Compound & Symmetry & System & Method & Remark & Result \\
\hline
Bi3GaO6 (0 0 1) surface & P2_1/c & 16.2 Å film & LDA & doubtful: the cells may differ in a second way, such as a distortion that only some of them made, so their differences needn't come from the stated change & IP 5.09 eV \\
NiCu4 & - & (110)-oriented slab, about 8 Å thick ({210} on the underlying cubic axes), with Co for the outermost Cu & HSE06 & - & computed Eg 0.00 eV \\
iron(II,III) oxide & Amm2 & Ca replacing Fe (site 1 of 2), 1 in 18 & HSE06 & doubtful: it includes the strain energy of another functional's geometry & substitution energy -3.99 eV \\
Mg2CdN2 (1 1 0) surface & I4/mmm & 8.8 Å film & GGA-PBEsol & - & surface energy 0.65 J/m2 \\